Simulation summary

- MgSnO3 (R3m): PBE density 4.569 g/cm³, mean distance to the nearest neighbour 2.011 Å, lattice constant a 5.714 Å, lattice constant c 7.365 Å, mean distance from the Sn site to its 3 nearest neighbours 2.010 Å
- Au2Bi (Fd-3m): r2SCAN density 15.48 g/cm³, mean distance to the nearest neighbour 3.002 Å, lattice constant a 8.028 Å, mean distance from the Bi site to its 16 nearest neighbours 3.365 Å [measured: density 15.891 g/cm³ (maldonite, X-ray density), a = 7.98 Å (maldonite)]
- YIn3N4 (R-3m): PBEsol density 7.819 g/cm³, mean distance to the nearest neighbour 2.349 Å, lattice constant a 3.350 Å, lattice constant c 32.08 Å, mean distance from the In site to its 6 nearest neighbours 2.348 Å
- tetragonal Al₂O₆PbZr (P4/mmm, No. 123): r2SCAN density 7.319 g/cm³, mean distance to the nearest neighbour 1.986 Å, lattice constant a 3.695 Å, lattice constant c 7.453 Å, mean distance from the Zr site to its 12 nearest neighbours 2.501 Å
- rhombohedral N₅VZr₄ (R3̄m, No. 166): PBEsol density 7.244 g/cm³, mean distance to the nearest neighbour 2.218 Å, lattice constant a 3.173 Å, lattice constant c 38.33 Å, mean distance from the Zr site to its 6 nearest neighbours 2.258 Å
- cubic Ge₃O₈Ti (P4̄3m, No. 215): PBEsol density 5.913 g/cm³, mean distance to the nearest neighbour 1.930 Å, lattice constant a 4.800 Å, mean distance from the Ge site to its 8 nearest neighbours 2.081 Å
- tetragonal Se₂Zr (P4₂/nmc, No. 137): PBEsol density 5.923 g/cm³, mean distance to the nearest neighbour 2.675 Å, lattice constant a 4.595 Å, lattice constant c 6.616 Å, mean distance from the Se site to its 2 nearest neighbours 2.675 Å [measured: Se2Zr (P-3m1): density 5.47 g/cm³]
- tetragonal BiK₂S₆Ta (P4/mmm, No. 123): LDA density 4.384 g/cm³, mean distance to the nearest neighbour 2.649 Å, lattice constant a 4.976 Å, lattice constant c 10.11 Å, mean distance from the Bi site to its 6 nearest neighbours 2.565 Å
- γ-ClCu, -2% uniaxial strain along [001]: PBEsol density 4.439 g/cm³, mean distance to the nearest neighbour 2.292 Å, shortest distance from Cl to its first shell of neighbours 2.292 Å, longest distance from Cl to its first shell of neighbours 2.292 Å, mean transverse strain 0.900 % [measured: unstrained ClCu (γ, zincblende, F-43m): density 4.14 g/cm³]
- V3S4 (C2/m), spins alternating (010) planes: PBE density 4.280 g/cm³, mean distance to the nearest neighbour 2.361 Å
- TiV2NbSi4 (Pmm2): r2SCAN density 5.204 g/cm³, mean distance to the nearest neighbour 2.553 Å, lattice constant a 3.265 Å, lattice constant b 7.712 Å, lattice constant c 4.498 Å, mean distance from the V site to its 12 nearest neighbours 2.754 Å
- BiPTe (P3m1): PBE+D3(BJ) density 7.578 g/cm³, mean distance to the nearest neighbour 2.824 Å, lattice constant a 4.081 Å, lattice constant c 16.75 Å, mean distance from the P site to its first shell of neighbours 2.779 Å
- In3GaP4 (P-43m): PBEsol density 4.651 g/cm³, mean distance to the nearest neighbour 2.444 Å, lattice constant a 5.770 Å, mean distance from the P site to its 4 nearest neighbours 2.500 Å
- rhombohedral SiSn (R3m, No. 160): PBEsol density 4.530 g/cm³, mean distance to the nearest neighbour 2.593 Å, lattice constant a 4.234 Å, lattice constant c 52.00 Å, mean distance from the Sn site to its 4 nearest neighbours 2.595 Å
- 1T-VCl2 (P-3m1): PBE+D3(BJ) (remark: not the ground state) density 3.203 g/cm³, mean distance to the nearest neighbour 2.472 Å, lattice constant a 3.607 Å, lattice constant c 5.607 Å, mean distance from the Cl site to its 3 nearest neighbours 2.472 Å [measured: density 3.09 g/cm³ (293 K), a = 3.601, c = 5.835 Å (CdI2 type)]
- rhombohedral CrNiO₆Ti₂ (R3, No. 146): PBE (remark: not the ground state) density 4.909 g/cm³, mean distance to the nearest neighbour 1.937 Å, lattice constant a 5.052 Å, lattice constant c 13.88 Å, mean distance from the Cr site to its 6 nearest neighbours 2.011 Å